{"formula": "TiAl intermetallic", "sg": "No. 123", "case": "CuAu-type (L1₀) structure in equal triaxial tension (negative pressure)", "xc": "r²SCAN", "remark": "run without spin, though a magnetic state lies lower at the highest stress", "elastic strain energy per atom at an average linear strain of 12% [meV/atom]": 563.4, "elastic strain energy per atom at an average linear strain of 14% [meV/atom]": 725.8, "elastic strain energy per atom at an average linear strain of 16% [meV/atom]": 897.5, "elastic strain energy per atom at an average linear strain of 18% [meV/atom]": 1075.7, "elastic strain energy per atom at an average linear strain of 20% [meV/atom]": 1257.8}